Simulation summary

MS-PBEl gives a neutral Te-on-S antisite (site 5 of 5) in Nb2W2S5Te3 (P3m1) (36-atom cell) a density of states within about 0.4 eV of the Fermi level of 0.458 states/eV per atom.

DFT-HSE06 predicts that a (110)-oriented surface of V2WFe (Fm-3m) (d_slab = 8.3 Å) has a work function of 4.82 eV.